First-principles data

Task: estimate the r2SCAN result for lithium metaplumbate (Li2PbO3) [C2/c].
Answer: net spin moment 0.00 Bohr magnetons per atom

Task: estimate the r²SCAN+rVV10 result for SrB2S4 [I422].
Answer: net spin moment 0.00 Bohr magnetons per atom

Task: estimate the r2SCAN result for half-Heusler ZrCoBi.
Answer: net spin moment 0.00 Bohr magnetons per atom

Task: estimate the r²SCAN+rVV10 result for AgScTe2 [P-3m1].
Answer: net spin moment 0.00 Bohr magnetons per atom

Q: What does PBE give for Sc3ReC4 [Immm]?
A: The net spin moment is 0.00 Bohr magnetons per atom.

Q: What does PBE give for Re2Ga3Ge [P4mm]?
A: The net spin moment is 0.00 Bohr magnetons per atom.

Q: What does r2SCAN give for K2AuTl [Cmcm]?
A: The net spin moment is 0.00 Bohr magnetons per atom.

Q: What does r²SCAN+D4 give for Hg3Al2S4 [C2/m]?
A: The net spin moment is 0.00 Bohr magnetons per atom.

Q: What does r2SCAN give for AcC2 [I4/mmm]?
A: The net spin moment is 0.00 Bohr magnetons per atom.

Q: What does r2SCAN give for Y2PdGe3 [P6/mmm]?
A: The net spin moment is 0.00 Bohr magnetons per atom.

Task: estimate the r2SCAN result for CaAg2Si2 [I4/mmm].
Answer: net spin moment 0.00 Bohr magnetons per atom

Q: What does r²SCAN+rVV10 give for Rb4InP2I [R-3m]?
A: The net spin moment is 0.00 Bohr magnetons per atom.